Compound  Symmetry  System  Theory  Remark  Result
AlF$_6$Rb$_3$  I4/m, tetragonal  -  G0W0+BSE  -  exciton binding energy (lowest direct state) 1.539 eV; refractive index n at 589 nm with electron-hole interaction 1.410
Pb3ZnSSe3  Amm2  at 2 GPa  PET-OMat-S (machine-learned potential)  -  volume per atom 27.3 Å^3/atom
L12 TaCo3  Pm-3m  +1.5% shear strain between [001] and [110]  EAM (force field)  -  strain energy E$_s$ 0.996 meV/atom; shearing stress (τ) 1.725 GPa
Ir4CoAl5  P4/mmm  +1.2% biaxial strain in the (001) plane  PBEsol  -  magnetic moment per atom 0.04 μ_B/atom
CoCu$_2$Pd$_4$Pt$_2$  Imm2, orthorhombic  -  PBEsol  -  calculated density 13.54 g/cc; ⟨d$_{NN}$⟩ 2.604 Å; a 3.815 Å; lattice constant b 8.051 Å; lattice parameter c 7.998 Å; mean Co-site bond distance (CN = 12) 2.646 Å
AlNbO$_6$Pb$_2$  Fm-3m, cubic  -  WC  doubtful: it includes the strain energy of another functional's geometry  enthalpy of formation -2.27 eV/atom
Ge$_3$Hf$_5$  P6$_3$/mcm, hexagonal  external pressure of 8 GPa  r2SCAN  -  relative volume change -4.927 %
AgCuIrNi$_5$  Immm, orthorhombic  -  r2SCAN  doubtful: it includes the strain energy of another functional's geometry  enthalpy of formation 0.17 eV/atom
BaO$_9$Sr$_2$Ti$_3$  P-3m1, trigonal  -  PBEsol  -  calculated minimum direct energy gap 2.039 eV
ordered Cs$_2$Mg$_{0.5}$Cd$_{0.5}$Pb  C2/m, monoclinic  -  r2SCAN  -  a 9.067 Å; lattice constant b 12.22 Å; lattice parameter c 6.981 Å; calculated density 4.647 g/cc; ⟨d$_{NN}$⟩ 3.475 Å; angle β between the conventional lattice vectors a and c 90.16 deg
As$_5$S$_3$SbSe$_6$  Cm, monoclinic  -  rev-vdW-DF2  -  calculated band-gap energy 0.24 eV
FeO$_6$PbTe  P-31c, trigonal  -  r2SCAN  doubtful  DOS near E$_F$ (about ±0.4 eV) 0.267 states/eV per atom; spin polarization P close to the Fermi level 71.32 %